First-principles data

Te in place of As at the interface of Au(001) on GaAs(001), 1.56×10¹⁴ per cm²; r2SCAN (remark: a lone dopant may differ; an idealized interface; this method failed its lab check on Si and Ge); electron injection barrier at the contact: 0.29 eV; SBH for holes: 0.67 eV
Na(110) contact to WS<sub>2</sub>(0001); r2SCAN+rVV10 with HSE06 band edges (remark: this method failed a lab check: a barrier's change between two metals on one substrate); barrier height Φ<sub>Bn</sub>: 0.42 eV; barrier height Φ<sub>Bp</sub>: 1.08 eV
P4/mbm Hf3Si2(100) on P21/c LaVO4(001); r2SCAN+rVV10 with HSE06 band edges (remark: this method failed a lab check: a barrier's change between two metals on one substrate); barrier height Φ<sub>Bn</sub>: 0.61 eV; barrier height Φ<sub>Bp</sub>: 4.51 eV
Co<sub>2</sub>MnSn(111) contact to hexagonal CdSe(10-10); r2SCAN+rVV10 with HSE06 band edges (remark: this method failed a lab check: a barrier's change between two metals on one substrate); barrier height Φ<sub>Bn</sub>: 0.31 eV; barrier height Φ<sub>Bp</sub>: 1.15 eV
TiN(100) contact to RuTe<sub>2</sub>(100); r2SCAN+rVV10 with HSE06 band edges (remark: this method failed a lab check: a barrier's change between two metals on one substrate); barrier height Φ<sub>Bn</sub>: -0.35 eV; barrier height Φ<sub>Bp</sub>: 1.05 eV
Ta<sub>2</sub>O<sub>5</sub>(100) (B-type pentoxide structure) with a V(110) overlayer; r2SCAN+rVV10 with HSE06 band edges; barrier height Φ<sub>Bn</sub>: 0.35 eV
As(0001) contact to AlGaAs<sub>2</sub>(100) [zincblende (110)]; r2SCAN+rVV10 with HSE06 band edges (remark: this method failed a lab check: a barrier's change between two metals on one substrate); barrier height Φ<sub>Bn</sub>: 0.75 eV; barrier height Φ<sub>Bp</sub>: 1.00 eV
amorphous La1O0.91N0.39 on GaSb; r2SCAN with hybrid band edges (remark: a learned potential made the glass; this method failed its lab check); conduction band offset E<sub>c</sub>(La<sub>1</sub>O<sub>0.91</sub>N<sub>0.39</sub>) − E<sub>c</sub>(GaSb): 1.049 eV; valence band offset E<sub>v</sub>(GaSb) − E<sub>v</sub>(La<sub>1</sub>O<sub>0.91</sub>N<sub>0.39</sub>): 1.235 eV
a-In<sub>0.8</sub>Nb<sub>0.2</sub>O<sub>1.7</sub>/4H-SiC gate stack; r2SCAN with hybrid band edges (remark: a learned potential made the glass; this method failed a lab check: barrier for electrons); conduction band offset E<sub>c</sub>(In<sub>0.8</sub>Nb<sub>0.2</sub>O<sub>1.7</sub>) − E<sub>c</sub>(4H-SiC): -1.863 eV
Sn(100) on LaGaO3(100) (orthorhombic perovskite structure); r2SCAN+rVV10 with HSE06 band edges; barrier height Φ<sub>Bn</sub>: 1.74 eV
Bi<sub>3</sub>Se<sub>4</sub>(0001) contact to Xe(111); r2SCAN+rVV10 with HSE06 band edges (remark: this method failed a lab check: a barrier's change between two metals on one substrate); barrier height Φ<sub>Bn</sub>: 3.63 eV; barrier height Φ<sub>Bp</sub>: 3.34 eV
IrGe(001) contact to CaMoO<sub>4</sub>(001); r2SCAN+rVV10 with HSE06 band edges (remark: this method failed a lab check: a barrier's change between two metals on one substrate); barrier height Φ<sub>Bn</sub>: 0.60 eV; barrier height Φ<sub>Bp</sub>: 4.22 eV
Fm-3m Co2MnGa(111) on P-3m1 CaZn2P2(0001); r2SCAN+rVV10 with HSE06 band edges (remark: this method failed a lab check: a barrier's change between two metals on one substrate); barrier height Φ<sub>Bn</sub>: 0.69 eV; barrier height Φ<sub>Bp</sub>: 0.80 eV
NiGa/4H-SiC(000-1) interface; r2SCAN with HSE06 band edges (remark: this method failed its lab check); barrier height Φ<sub>Bn</sub>: 1.66 eV; barrier height Φ<sub>Bp</sub>: 1.47 eV
Pnma ZrPtGe(100) on I41/a SrWO4(001); r2SCAN+rVV10 with HSE06 band edges (remark: this method failed a lab check: a barrier's change between two metals on one substrate); barrier height Φ<sub>Bn</sub>: 0.77 eV; barrier height Φ<sub>Bp</sub>: 5.18 eV
hexagonal YSi<sub>2</sub>(11-20) contact to cubic HfO<sub>2</sub>(111); r2SCAN+rVV10 with HSE06 band edges (remark: this method failed a lab check: a barrier's change between two metals on one substrate); barrier height Φ<sub>Bn</sub>: 1.29 eV; barrier height Φ<sub>Bp</sub>: 4.14 eV